Calculated properties

HISS predicts that monoclinic Sr2Ca2Mg2AsP3 [Cm, No. 8] has a hole mass (harmonic mean over directions) of 0.431 m_e and an energy of mixing from SrCaMgP2 and SrCaMgAs2 in the Cmc21 structure of 2.821 meV/atom.